First-principles data

NaHoF4 in P4/nbm; r2SCAN0; electronic permittivity: 2.06; lowest optical vibration at Γ: 77 cm⁻¹; highest vibration at Γ, with the longitudinal shift: 488 cm⁻¹
CdVO3 in Pnma; HSE06, on the structure from r2SCAN+U; electronic permittivity: 4.03